According to DFT (r2SCAN), a neutral titanium vacancy defect in Ru$_{13}$Ti$_{8}$Ge$_{7}$ (P4/nmm) has a change in net magnetic moment per vacancy of 3.42 μ_B.

According to DFT (r2SCAN), SnAlLiSiN$_{4}$ (Pc) has a modulus of rigidity (G) of 97 GPa and a Young's modulus of elasticity of 242 GPa.

At the DFT (r2SCAN) level, Zn3AsTe2 (Cmc21) shows a modulus of rigidity (G) of 15 GPa and a Young's modulus of elasticity of 41 GPa.

At the DFT (r2SCAN) level, Ta$_{4}$Hf$_{2}$Sr$_{2}$N$_{9}$ (C2/m) shows an enthalpy of formation of -1.41 eV per atom.

According to r2SCAN+rVV10, Ti$_{4}$Ba$_{7}$O$_{15}$ (I4/mmm) has an enthalpy of formation of -3.35 eV per atom.

According to DFT (r2SCAN), the (210) surface plane of AlRh$_{2}$Na (Fm-3m) has an electron work function of 2.02 eV.

According to DFT (r2SCAN), Al$_{6}$AgLa$_{11}$B$_{60}$ (P4/mmm) has a modulus of rigidity (G) of 120 GPa and a Young's modulus of elasticity of 288 GPa.

According to DFT (r2SCAN), the (001) surface of MoSn15Ge16Si32 (P-4) has a surface energy of 1.04 J m-2.

At the G0W0 from r2SCAN (with r2SCAN's spin-orbit coupling added) level, Cs2Sr2Te3 (R-3m) shows a calculated minimum direct band gap (G0W0+SOC) of 2.90 eV and a calculated minimum direct gap minus fundamental gap from G0W0 with spin-orbit coupling of 0.06 eV.

At the hybrid DFT (HSE06) level, Mg2Sc7InTiTe14Se2 (R3m) shows a calculated lowest direct bandgap of 0.70 eV.

At the HSE06 (on a learned potential's structures, which DFT didn't relax again where its forces were small, with any size correction from that potential's own relaxations, and in HSE06's lattice) level, SnCa$_{6}$O$_{8}$ (Fm-3m) (ion: Cu, by: interstitial, directions: 1) (remark: here with no correction for the supercell's size) shows a HSE06 diffusion barrier for interstitial copper along the most favourable path of 3.44 eV.

According to r2SCAN+U, WAlO$_{4}$ (P2$_{1}$/c) has an enthalpy of formation of -2.66 eV per atom.